r2SCAN run on Ru4ZnAl5 in P4/mmm finished: worst-axis ρ_0λ = 24.6 ×10⁻¹⁶ Ω m²
r2SCAN run on tetragonal WCrCo2 in #123 finished: reflectance at 450 nm = 62 %, reflectance at 550 nm = 65 %, reflectance at 633 nm = 64 %, reflectance at 650 nm = 64 %
r2SCAN+rVV10 run on SrTe3 in P4/mmm finished: volume per atom = 34.7 Å³/atom
r2SCAN run on monoclinic CaAg11Zn in #12 finished: number of electrons in occupied 4d states per Ag atom = 9.9, E_F-referenced center of mass of the occupied Ag 4d partial DOS = -4.84 eV, number of electrons in occupied 3d states per Zn atom = 10, E_F-referenced center of mass of the occupied Zn 3d partial DOS = -7.66 eV
r2SCAN+rVV10 run on Ba6BiSe2Br3 in C2/m finished: ΔE_f = -2.01 eV per atom
r2SCAN run on hexagonal PaRuP in #187 finished: imaginary part of the dielectric constant due to interband transitions at 3 eV = 15, imaginary part of the dielectric constant due to interband transitions at 5 eV = 12
r2SCAN run on monoclinic YMgZn11 in #12 finished: first-neighbor distance r(Zn–Zn) = 2.54 Å, minimum magnesium–zinc bond distance d_min = 2.63 Å, minimum yttrium–zinc bond distance d_min = 3.13 Å
r2SCAN+rVV10 run on tetragonal Sr2Ca2BiSbO in #107 finished: in-plane electron effective mass m*_ab = 0.16 m_e, electron effective mass along c = 1.0 m_e